Compound	Symmetry	Case	Theory	Remark	Result	experiment
Li4ZrS3O	Cmc2_1	-1.6% [100] uniaxial strain	PBE	doubtful	conduction-band effective mass 1.84 m_e	-
SiZrO4	Cmmm	-	LDA	-	ρ_calc 5.019 g/cm³; average distance from each atom to its closest neighbor 1.841 Å; a-axis length 6.337 Å; b-axis length 6.506 Å; c 2.942 Å; mean distance between the zirconium site and the 6 closest atoms 2.059 Å	SiZrO4 (phase not stated): density 4.6 g/cm³ (293 K)
SbSBr	Pnma	+2.4% biaxial strain in the (100) plane	LDA	doubtful: the k-points may have missed a band edge, or a crossing of bands	conduction-band effective mass 0.34 m_e	-
TbCo2Ni3	Cmmm	(100) biaxial strain, ε = -2%	PBEsol	-	longest Tb–neighbour distance in the first coordination sphere 3.067 Å; out-of-plane strain ε⊥ for the (100) orientation 1.883 %	-
TaZrN2	P3m1	-	MACE-MPA-0 (machine-learned potential)	doubtful: it relaxed to a cell whose proportions differ from the given one's by over 8%	Hill-averaged shear modulus GH 31.73 GPa; polycrystalline Young's modulus (Hill) 89.74 GPa; C11 223.7 GPa; C12 148.1 GPa; C13 162.7 GPa; C33 182.7 GPa	-
GaCrO3	R3c	lattice fixed to that of InCrO3	PBE	-	total magnetic moment per atom 0.60 μ_B/atom	-
Ti3Pt3Ge2Si	C222	-	PBEsol	-	enthalpy of formation -0.93 eV/atom	-
KVOSe	Pmm2	-	PBEsol	-	total magnetic moment per atom 0.50 μ_B/atom	-
PtSSe	-	atomically thin sheet, lattice fixed to that of SnSSe	PBEsol	doubtful	E_vac − E_VBM 6.28 eV	-
PbSnO2	P4mm	(001) biaxial strain, ε = +3.6%	rev-vdW-DF2	-	ΔE vs. the undeformed cell 18.54 meV per atom; mean in-plane stress σ∥ (positive = tensile) 4.237 GPa	-
SrAuBi	P6_3/mmc	(10-10) biaxial strain, ε = -0.5%	PBE	-	lowest zone-center optical phonon frequency (negative if imaginary) -28.47 1/cm	-
RbFeInF6	Imma	-	r²SCAN	-	largest single-site spin moment (m_max) 3.690 Bohr magnetons	-
Tl2AuCuO2	C2/m	-	r²SCAN	-	lowest zone-center optical phonon frequency (negative if imaginary) 43.87 1/cm	-
ordered CdSe0.5Te0.5	P-4m2	-	PBE	-	a-axis length 4.540 Å; c 6.394 Å; ρ_calc 5.436 g/cm³; average distance from each atom to its closest neighbor 2.747 Å	-
Nb3MoRu5Co3	Pmm2	+2% [001] uniaxial strain	PBE	-	longest Nb–neighbour distance in the first coordination sphere 2.952 Å; strain averaged over the two transverse directions -0.692 %	-
Ga2InSb2As	P3m1	external pressure of 6 GPa	PBEsol	-	cell volume per atom 26.0 Å3/atom	-